First-principles data

compound & space group & case & functional & DOS within ~0.2 eV of EF [states/eV per atom] \\
\hline
TiIrPdCu(110) slab & F-43m & 10.7 Å thick & r2SCAN+SOC & 0.430 \\